Simulation summary

When ZnCdS2 (space group R3m) (-2.4% strain applied along the [0001] axis) is calculated with PBEsol, the volume per atom is 21.7 Å³ per atom.
When Ir6TiHf (space group Fm-3m) is calculated with HSE12s, the volume per atom is 14.6 Å³ per atom.